Calculations on the Si–La complex (Si_{Hf}–La_{Hf}) in monoclinic HfO2 (charge 0, spin 1/2, about C1 symmetry, nucleus: O with 1 Si at 1.74 Å, 1 Hf at 2.26 Å and 1 La at 2.60 Å, 2.1 Å from the atom with the most spin) with DD-PBE0 on HSE06 geometries (remark: a lower, rearranged state exists) yield an isotropic ¹⁷O hyperfine coupling a of -74.7 MHz, an axial ¹⁷O hyperfine coupling b (A∥ = a + 2b) of -68.7 MHz, a quadrupole coupling eQVzz/h of ¹⁷O of 7.21 MHz and a net spin on the atom (in its Voronoi cell) of 0.415 electrons. Calculations on an Ir dopant on a Si site (Ir_{Si}) in quartz (SiO2) (P3221, trigonal) (charge -1, spin 1, about C2 symmetry, nucleus: O with 2 Si at 1.60 to 1.62 Å, 4.34 Å from the atom with the most spin, mean of 2 alike) with DD-PBE0 on HSE06 geometries yield an isotropic ¹⁷O hyperfine coupling a of -1.00 MHz, an axial ¹⁷O hyperfine coupling b (A∥ = a + 2b) of -0.31 MHz, a quadrupole coupling eQVzz/h of ¹⁷O of -5.06 MHz and a net spin on the atom (in its Voronoi cell) of 0.003 electrons. Calculations on the Ca–Ca complex (Ca_{Y}–Ca_{Y}) in bixbyite Y2O3 (charge -1, spin 1/2, on the Y site with 6 O at a mean 2.28 Å and the Y site with 6 O at a mean 2.28 Å, about C1 symmetry, nucleus: O with 3 Y at 2.25 to 2.28 Å and 1 Ca at 2.31 Å, 2.93 Å from the atom with the most spin) with hybrid DFT (HSE06) (remark: this charge is never the stable one) yield an isotropic ¹⁷O hyperfine coupling a of -7.18 MHz, an axial ¹⁷O hyperfine coupling b (A∥ = a + 2b) of -8.51 MHz, a quadrupole coupling eQVzz/h of ¹⁷O of -0.74 MHz, a field-gradient asymmetry η of 0.82, a net spin on the atom (in its Voronoi cell) of 0.048 electrons and a net s spin on the atom (in its PAW sphere) of 0.001 electrons. With hybrid DFT (HSE06), we obtain for the Si–Ga complex (Si_{Hf}–Ga_{Hf}) in ordered Hf0.5Zr0.5O2 (Pc, monoclinic) (polar orthorhombic phase, Hf and Zr in alternate (001) planes, charge 0, spin 1/2, about C1 symmetry, nucleus: O with 1 Si at 1.74 Å and 1 Zr at 2.39 Å, with the most spin) (remark: a lower, rearranged state exists) an isotropic ¹⁷O hyperfine coupling a of -49.0 MHz, an axial ¹⁷O hyperfine coupling b (A∥ = a + 2b) of -112 MHz, a quadrupole coupling eQVzz/h of ¹⁷O of -11.0 MHz, a field-gradient asymmetry η of 0.86, a net spin on the atom (in its Voronoi cell) of 0.713 electrons and a net s spin on the atom (in its PAW sphere) of 0.011 electrons. With PBEsol on HSE06 geometries, we obtain for the F–Al complex (F_{O}–Al_{Ti}) in rutile TiO2 (charge -1, spin 1/2, about C1 symmetry, nucleus: O with 3 Ti at 1.88 to 2.04 Å, 2.04 Å from the atom with the most spin, mean of 2 alike) an isotropic ¹⁷O hyperfine coupling a of 3.38 MHz, an axial ¹⁷O hyperfine coupling b (A∥ = a + 2b) of -1.55 MHz, a quadrupole coupling eQVzz/h of ¹⁷O of 1.03 MHz and a net spin on the atom (in its Voronoi cell) of 0.010 electrons. With PBEsol on HSE06 geometries, we obtain for the Y–La complex (Y_{Zr}–La_{Zr}) in monoclinic ZrO2 (P21/c, monoclinic) (charge -1, spin 1/2, about C1 symmetry, nucleus: O with 1 Zr at 2.08 Å, 1 O at 2.14 Å, 1 Y at 2.17 Å and 1 La at 2.31 Å, with the most spin) (remark: this charge is never the stable one) an isotropic ¹⁷O hyperfine coupling a of -34.5 MHz, an axial ¹⁷O hyperfine coupling b (A∥ = a + 2b) of -71.3 MHz, a quadrupole coupling eQVzz/h of ¹⁷O of -7.29 MHz and a net spin on the atom (in its Voronoi cell) of 0.449 electrons. Calculations on the Si–O complex (Si_{Ga}–O_{As}) in cubic GaAs (charge -1, spin 1/2, about Cs symmetry, nucleus: O with 1 Si at 1.60 Å and 1 Ga at 1.95 Å, part of the defect, 2.95 Å from the atom with the most spin) with PBEsol on HSE06 geometries (remark: this charge is never the stable one; not a gapped ground state in this method; rough, as it's sensitive to the k-mesh) yield an isotropic ¹⁷O hyperfine coupling a of -1.47 MHz and an axial ¹⁷O hyperfine coupling b (A∥ = a + 2b) of -1.50 MHz. With PBEsol on HSE06 geometries, we obtain for the vacancy–Ti complex (V_{Si}–Ti_{Hf}) in zircon-type HfSiO4 (charge -3, spin 1/2, about Cs symmetry, nucleus: O with 1 Si at 1.62 Å and 2 Hf at 2.26 to 2.27 Å, 2.21 Å from the atom with the most spin) an isotropic ¹⁷O hyperfine coupling a of -73.9 MHz, an axial ¹⁷O hyperfine coupling b (A∥ = a + 2b) of -17.5 MHz, a quadrupole coupling eQVzz/h of ¹⁷O of -4.09 MHz and a net spin on the atom (in its Voronoi cell) of 0.111 electrons. With hybrid DFT (HSE06), we obtain for Ag on Zn's site next to a vacancy of Zn in wurtzite ZnO (P63mc) (charge +1, spin 1, about C1 symmetry, nucleus: O with 3 Zn at 1.97 to 1.99 Å and 1 Ag at 2.25 Å, 6.25 Å from the atom with the most spin) (remark: the ground state is unsure) an isotropic ¹⁷O hyperfine coupling a of 18.2 MHz, an axial ¹⁷O hyperfine coupling b (A∥ = a + 2b) of 13.1 MHz, a quadrupole coupling eQVzz/h of ¹⁷O of -3.97 MHz, a field-gradient asymmetry η of 0.06, a net spin on the atom (in its Voronoi cell) of -0.160 electrons and a net s spin on the atom (in its PAW sphere) of -0.006 electrons. Calculations on an Ag dopant on an In site (Ag_{In}) in bixbyite In2O3 (Ia-3, cubic) (charge -1, spin 1/2, on the In site with 6 O at a mean 2.19 Å, about C2 symmetry, nucleus: O with 3 In at 2.13 to 2.18 Å and 1 Ag at 2.29 Å, 2.29 Å from the atom with the most spin, mean of 2 alike) with hybrid DFT (HSE06) yield an isotropic ¹⁷O hyperfine coupling a of -35.5 MHz, an axial ¹⁷O hyperfine coupling b (A∥ = a + 2b) of -16.9 MHz, a quadrupole coupling eQVzz/h of ¹⁷O of 1.07 MHz, a field-gradient asymmetry η of 0.63, a net spin on the atom (in its Voronoi cell) of 0.099 electrons and a net s spin on the atom (in its PAW sphere) of 0.005 electrons. With hybrid DFT (HSE06), we obtain for Ca on Sn's site in rutile SnO2 (P42/mnm) (charge -1, spin 1/2, about Cs symmetry, nucleus: O with 2 Sn at 2.12 to 2.14 Å and 1 Ca at 2.37 Å, with the most spin) an isotropic ¹⁷O hyperfine coupling a of -49.0 MHz, an axial ¹⁷O hyperfine coupling b (A∥ = a + 2b) of -131 MHz, a quadrupole coupling eQVzz/h of ¹⁷O of -14.3 MHz, a field-gradient asymmetry η of 0.55, a net spin on the atom (in its Voronoi cell) of 0.899 electrons and a net s spin on the atom (in its PAW sphere) of 0.013 electrons. Calculations on an Ir dopant on a Ti site (Ir_{Ti}) in tetragonal TiSrO3 (I4/mcm, tetragonal) (charge +1, spin 1, about C1 symmetry, nucleus: O with 1 Ir at 1.88 Å, 1 Ti at 2.13 Å and 2 Sr at 2.68 to 2.69 Å, 1.88 Å from the atom with the most spin) with hybrid DFT (HSE06) (remark: some of the distortion may be the host's own) yield an isotropic ¹⁷O hyperfine coupling a of -10.4 MHz, an axial ¹⁷O hyperfine coupling b (A∥ = a + 2b) of 11.4 MHz, a quadrupole coupling eQVzz/h of ¹⁷O of -4.03 MHz, a field-gradient asymmetry η of 0.03, a net spin on the atom (in its Voronoi cell) of 0.271 electrons and a net s spin on the atom (in its PAW sphere) of 0.004 electrons. With r2SCAN on HSE06 geometries, we obtain for the Hf–Ca complex (Hf_{Ga}–Ca_{Ga}) in monoclinic Ga2O3 (charge +1, spin 1/2, on the Ga site with 6 O at a mean 2.00 Å and the Ga site with 6 O at a mean 2.00 Å, about C1 symmetry, nucleus: O with 3 Ga at 1.86 to 1.95 Å, 2.75 Å from the atom with the most spin) (remark: in a test radical the isotropic part was over 25% off the all-electron value) an isotropic ¹⁷O hyperfine coupling a of -10.4 MHz and an axial ¹⁷O hyperfine coupling b (A∥ = a + 2b) of -10.7 MHz. With hybrid DFT (HSE06), we obtain for the F–F complex (F_{O}–F_{O}) in θ-Al2O3 (C2/m, monoclinic) (charge +1, spin 1/2, on the O site with 3 Al at a mean 1.83 Å and the O site with 3 Al at a mean 1.79 Å, about C1 symmetry, nucleus: O with 3 Al at 1.76 to 1.88 Å, 3.07 Å from the atom with the most spin) (remark: this charge is never the stable one) an isotropic ¹⁷O hyperfine coupling a of -32.3 MHz, an axial ¹⁷O hyperfine coupling b (A∥ = a + 2b) of -4.29 MHz, a quadrupole coupling eQVzz/h of ¹⁷O of 3.10 MHz, a field-gradient asymmetry η of 0.23, a net spin on the atom (in its Voronoi cell) of 0.046 electrons and a net s spin on the atom (in its PAW sphere) of 0.004 electrons. Calculations on the Hf–F complex (Hf_{Ge}–F_{O}) in α-quartz GeO2 (charge 0, spin 1/2, about C1 symmetry, nucleus: O with 2 Ge at 1.74 to 1.77 Å, 1.77 Å from the atom with the most spin, the lower in isotropic coupling's size of 2 such) with r2SCAN on HSE06 geometries (remark: this charge is never the stable one; in a test radical the isotropic part was over 25% off the all-electron value) yield an isotropic ¹⁷O hyperfine coupling a of -65.0 MHz and an axial ¹⁷O hyperfine coupling b (A∥ = a + 2b) of -10.9 MHz. With hybrid DFT (HSE06), we obtain for a Cr dopant on a Mg site (Cr_{Mg}) in periclase (MgO) (charge 0, spin 2, about D4h symmetry, nucleus: O with 1 Cr at 2.07 Å and 5 Mg at 2.12 to 2.13 Å, 2.07 Å from the atom with the most spin, mean of 2 alike) an isotropic ¹⁷O hyperfine coupling a of 1.31 MHz, an axial ¹⁷O hyperfine coupling b (A∥ = a + 2b) of 0.79 MHz, a quadrupole coupling eQVzz/h of ¹⁷O of -1.19 MHz, a field-gradient asymmetry η of 0.00, a net spin on the atom (in its Voronoi cell) of 0.034 electrons and a net s spin on the atom (in its PAW sphere) of -0.001 electrons. With PBEsol on HSE06 geometries, we obtain for an Y dopant on a La site (Y_{La}) in hexagonal La2O3 (P-3m1, trigonal) (charge +1, spin 1/2, about C1 symmetry, nucleus: O with 1 Y at 2.26 Å and 3 La at 2.38 to 2.49 Å, 3.01 Å from the atom with the most spin) an isotropic ¹⁷O hyperfine coupling a of -3.12 MHz, an axial ¹⁷O hyperfine coupling b (A∥ = a + 2b) of -9.52 MHz, a quadrupole coupling eQVzz/h of ¹⁷O of -1.39 MHz and a net spin on the atom (in its Voronoi cell) of 0.062 electrons.